DFT results

Q: What does HSE06 give for a Si vacancy near the Si4O5N2/Si(001) interface (7.7 Å on the Si side of interface 1, site bonded to 4 Si atoms) (remark: one site in one model; a nearby site is lower; a lower state of another sort isn't counted; a broken-symmetry spin state; this method missed its lab check)?
A: The unrelaxed charge transition level (+1 → 0, initial-state geometry) with respect to the valence band top of Si is 0.26 eV, the structural relaxation energy after vertical charging, q = +1 to q = 0 is 0.18 eV, the unrelaxed charge transition level (0 → +1, initial-state geometry) with respect to the valence band top of Si is -0.07 eV, the structural relaxation energy after vertical charging, q = 0 to q = +1 is 0.15 eV and the ΔQ (+1/0) is 2.0 amu^½ Å.